Simulation summary

| Compound | Case | Functional | Remark | Result |
|---|---|---|---|---|
| amorphous In-Ga-O with In:Ga = 1:1 | In atom (bonded to 6 O at 2.06 to 2.29 Å), melt-quench model no. 7, without defects | r2SCAN with semicore states | such values missed their lab check, which had only other elements; a learned potential made the glass | ¹¹⁵In nuclear quadrupole coupling constant (C_Q) 85 MHz |
| amorphous phase of In-Ga-Zn-O with 4:1:1 cation stoichiometry | In atom (bonded to 5 O; 3.75 Å from the defect) at an O vacancy (charge 0; the missing O was bonded to 4 In; nearest metals In at 2.0 Å, In at 2.1 Å, In at 2.5 Å, In at 2.7 Å and Ga at 3.4 Å) | LAK on r2SCAN geometries | such values missed their lab check, which had only other elements; a learned potential made the glass | ¹¹⁵In nuclear quadrupole coupling constant (C_Q) -228 MHz |
| amorphous phase of In-Ga-Zn-O with 10:1:1 cation stoichiometry | In atom (bonded to 6 O at 2.07 to 2.48 Å) (the higher in coupling of 2 such), melt-quench model no. 6, without defects | r2SCAN with semicore states | such values missed their lab check, which had only other elements; a learned potential made the glass; the sign means little, as η is near 1 | ¹¹⁵In nuclear quadrupole coupling constant (C_Q) 208 MHz |
| amorphous In-Zn oxide (In:Zn = 2:1) | In atom (bonded to 6 O; 2.74 Å from the defect) at an O vacancy holding two H (charge +2; as one H on metal and a hydroxyl; the missing O was bonded to 2 In and 2 Zn; nearest metals Zn at 2.2 Å, In at 2.2 Å, Zn at 2.3 Å, In at 2.6 Å and In at 2.9 Å) | r²SCAN | such values missed their lab check, which had only other elements; a learned potential made the glass; includes a lasting rearrangement of the glass; the sign means little, as η is near 1 | ¹¹⁵In nuclear quadrupole coupling constant (C_Q) -203 MHz; EFG tensor asymmetry 0.94 |
| amorphous InGaZnO4 of low density (4.75 g/cm³) | In atom (bonded to 5 O; 3.67 Å from the defect) at an O vacancy with one H 4.1 Å away (charge +1; as H on metal; the missing O was bonded to 2 Ga and 1 Zn; the metals nearest to the vacant site are Zn at 2.0 Å, Ga at 2.5 Å, Ga at 3.3 Å, In at 3.6 Å and In at 3.7 Å) | HSE06 on r2SCAN geometries | such values missed their lab check, which had only other elements; a learned potential made the glass; includes a lasting rearrangement of the glass | ¹¹⁵In nuclear quadrupole coupling constant (C_Q) 327 MHz |
| amorphous In-Zn-O with In:Zn = 5:1 | In atom (bonded to 5 O at 2.10 to 2.23 Å), melt-quench model no. 3, without defects | r2SCAN with semicore states | such values missed their lab check, which had only other elements; a learned potential made the glass | ¹¹⁵In nuclear quadrupole coupling constant (C_Q) 161 MHz |
| amorphous In-Ga-O with In:Ga = 2:1 | In atom (bonded to 5 O at 2.05 to 2.31 Å), melt-quench model no. 3, without defects | LAK on r2SCAN geometries | such values missed their lab check, which had only other elements; a learned potential made the glass | ¹¹⁵In nuclear quadrupole coupling constant (C_Q) 121 MHz |
| amorphous In-Ga-O with In:Ga = 3:1 | In atom (with a share of the trapped electrons; neighbours O at 2.12, 2.18, 2.18, 2.30 and 2.45 Å; nearest metal Ga at 3.12 Å; 2.07 Å from the defect) at an O vacancy (charge 0; the missing O was bonded to 2 In and 1 Ga; nearest metals In at 1.9 Å, In at 2.1 Å, Ga at 2.1 Å, In at 3.4 Å and In at 3.5 Å) | HSE06 on r2SCAN geometries | such values missed their lab check, which had only other elements; a learned potential made the glass; it may ionize in a larger cell | ¹¹⁵In nuclear quadrupole coupling constant (C_Q) -202 MHz; EFG tensor asymmetry 0.48 |
| amorphous In-Ga-O with In:Ga = 1:2 | In atom (bonded to 5 O at 2.09 to 2.32 Å), melt-quench model no. 5, without defects | LAK on r2SCAN geometries | such values missed their lab check, which had only other elements; a learned potential made the glass; the sign means little, as η is near 1 | ¹¹⁵In nuclear quadrupole coupling constant (C_Q) 196 MHz |
| amorphous-phase In₂O₃ | In atom (bonded to 6 O at 2.06 to 2.29 Å), melt-quench model no. 6, without defects | LAK on r2SCAN geometries | such values missed their lab check, which had only other elements; a learned potential made the glass | ¹¹⁵In nuclear quadrupole coupling constant (C_Q) 153 MHz |
| amorphous In-Ga-Zn oxide (In:Ga:Zn = 5:1:3) | In atom (bonded to 5 O and 1 H; to 5 O without the defect; 2.31 Å from the defect) at an O vacancy with one H 3.7 Å away (charge +1; as H on metal; the missing O was bonded to 3 In and 1 Zn; the metals nearest to the vacant site are Zn at 1.6 Å, In at 2.1 Å, In at 2.6 Å, Zn at 3.0 Å and In at 3.0 Å) | HSE06 on r2SCAN geometries | such values missed their lab check, which had only other elements; a learned potential made the glass | ¹¹⁵In nuclear quadrupole coupling constant (C_Q) 322 MHz |
| amorphous In-Ga-O with In:Ga = 1:5 | In atom (bonded to 5 O; 3.15 Å from the defect) at interstitial H (charge -1; as a hydroxyl; nearest metals Ga at 2.4 Å, In at 2.6 Å, Ga at 2.6 Å, Ga at 2.9 Å and In at 3.2 Å) | r²SCAN | such values missed their lab check, which had only other elements; a learned potential made the glass; metals trap two of the electrons, and in HSE06 such forms are almost never as stable as charge +1; includes a lasting rearrangement of the glass | ¹¹⁵In nuclear quadrupole coupling constant (C_Q) 313 MHz; EFG tensor asymmetry 0.37 |
| amorphous phase of In-Ga-Zn-O with 3:1:1 cation stoichiometry | In atom (bonded to 6 O; 3.73 Å from the defect) at an O vacancy holding two H (charge +2; as one H on metal and a hydroxyl; the missing O was bonded to 4 In; nearest metals In at 2.1 Å, In at 2.5 Å, In at 2.6 Å, In at 3.1 Å and In at 3.7 Å) | LAK on r2SCAN geometries | such values missed their lab check, which had only other elements; a learned potential made the glass | ¹¹⁵In nuclear quadrupole coupling constant (C_Q) -188 MHz |
| amorphous In-Ga-Zn oxide (In:Ga:Zn = 1:1:2) | In atom (bonded to 5 O; 2.81 Å from the defect) at an O vacancy holding two H (charge +2; as one H on metal and a hydroxyl; the missing O was bonded to 1 In, 1 Ga and 2 Zn; nearest metals Zn at 2.0 Å, Zn at 2.0 Å, In at 2.2 Å, Ga at 2.4 Å and Zn at 3.4 Å) | HSE06 on r2SCAN geometries | such values missed their lab check, which had only other elements; a learned potential made the glass | ¹¹⁵In nuclear quadrupole coupling constant (C_Q) -310 MHz |
| amorphous phase of In-Ga-Zn-O with 2:1:2 cation stoichiometry | In atom (bonded to 5 O at 2.08 to 2.30 Å), melt-quench model no. 5, without defects | r2SCAN with semicore states | such values missed their lab check, which had only other elements; a learned potential made the glass | ¹¹⁵In nuclear quadrupole coupling constant (C_Q) 264 MHz |
| amorphous In-Ga-Zn oxide (In:Ga:Zn = 5:1:6) | In atom (bonded to 5 O; 2.30 Å from the defect) at an O vacancy holding one H (charge +1; as H on metal; the missing O was bonded to 1 In and 2 Zn; nearest metals Zn at 1.9 Å, Zn at 2.0 Å, In at 2.3 Å, Zn at 2.8 Å and Zn at 3.1 Å) | HSE06 on r2SCAN geometries | such values missed their lab check, which had only other elements; a learned potential made the glass; includes a lasting rearrangement of the glass | ¹¹⁵In nuclear quadrupole coupling constant (C_Q) 311 MHz |
| amorphous phase of In-Ga-Zn-O with 3:2:1 cation stoichiometry | In atom (bonded to 5 O; to 6 O without the defect; 2.49 Å from the defect) at an O vacancy holding one H (charge +1; as H on metal; the missing O was bonded to 2 In and 2 Ga; nearest metals Ga at 1.8 Å, Ga at 2.1 Å, In at 2.5 Å, In at 2.6 Å and In at 3.6 Å) | r²SCAN | such values missed their lab check, which had only other elements; a learned potential made the glass | ¹¹⁵In nuclear quadrupole coupling constant (C_Q) -237 MHz; EFG tensor asymmetry 0.56 |
| amorphous phase of In-Ga-Zn-O with 2:1:3 cation stoichiometry | In atom (bonded to 5 O at 2.09 to 2.19 Å), melt-quench model no. 7, without defects | LAK on r2SCAN geometries | such values missed their lab check, which had only other elements; a learned potential made the glass | ¹¹⁵In nuclear quadrupole coupling constant (C_Q) 147 MHz |
| amorphous phase of In-Ga-Zn-O with 1:4:1 cation stoichiometry | In atom (bonded to 6 O; to 5 O without the defect; 3.54 Å from the defect) at interstitial H (charge -1; as H on metal; nearest metals In at 1.8 Å, In at 3.0 Å, Ga at 3.1 Å, Ga at 3.2 Å and Ga at 3.2 Å) | r²SCAN | such values missed their lab check, which had only other elements; a learned potential made the glass; usually not the lowest form at this charge; includes a lasting rearrangement of the glass | ¹¹⁵In nuclear quadrupole coupling constant (C_Q) -208 MHz; EFG tensor asymmetry 0.52 |
| amorphous phase of In-Ga-Zn-O with 2:3:1 cation stoichiometry | In atom (bonded to 6 O at 2.07 to 2.43 Å), melt-quench model no. 6, without defects | LAK on r2SCAN geometries | such values missed their lab check, which had only other elements; a learned potential made the glass | ¹¹⁵In nuclear quadrupole coupling constant (C_Q) -303 MHz |
| amorphous phase of In-Ga-Zn-O with 2:1:1 cation stoichiometry | In atom (with a share of the trapped electrons; neighbours O at 2.08, 2.15 and 2.18 Å; nearest metal In at 2.85 Å; 2.3 Å from the defect) at an O vacancy holding one H (charge -1; as H on metal; the missing O was bonded to 1 In and 2 Ga; nearest metals Ga at 1.9 Å, Ga at 2.0 Å, In at 2.3 Å, In at 3.0 Å and Zn at 3.5 Å) | HSE06 on r2SCAN geometries | such values missed their lab check, which had only other elements; a learned potential made the glass; it may ionize in a larger cell; metals trap two of the electrons, and in HSE06 such forms are almost never as stable as charge +1; the sign means little, as η is near 1 | ¹¹⁵In nuclear quadrupole coupling constant (C_Q) -170 MHz; EFG tensor asymmetry 0.91 |
| amorphous In-Zn-O with In:Zn = 1:1 | In atom (bonded to 6 O; to 5 O without the defect; 3.77 Å from the defect) at an O vacancy (charge +2; the missing O was bonded to 3 In and 1 Zn; nearest metals In at 2.0 Å, Zn at 2.2 Å, In at 2.4 Å, In at 2.5 Å and In at 3.5 Å) | LAK on r2SCAN geometries | such values missed their lab check, which had only other elements; a learned potential made the glass | ¹¹⁵In nuclear quadrupole coupling constant (C_Q) 193 MHz |
| amorphous phase of In-Ga-Zn-O with 1:2:1 cation stoichiometry | In atom (bonded to 6 O; 2.79 Å from the defect) at an O vacancy holding two H (charge +2; as one H on metal and a hydroxyl; the missing O was bonded to 2 Ga and 1 Zn; nearest metals Ga at 1.6 Å, Zn at 2.7 Å, Ga at 2.8 Å, Ga at 2.8 Å and Ga at 3.1 Å) | HSE06 on r2SCAN geometries | such values missed their lab check, which had only other elements; a learned potential made the glass | ¹¹⁵In nuclear quadrupole coupling constant (C_Q) -214 MHz |
| amorphous In-Zn oxide (In:Zn = 1:5) | In atom (bonded to 6 O at 2.13 to 2.23 Å), defect-free, quenched sample 3 | LAK on r2SCAN geometries | such values missed their lab check, which had only other elements; a learned potential made the glass | ¹¹⁵In nuclear quadrupole coupling constant (C_Q) 96 MHz |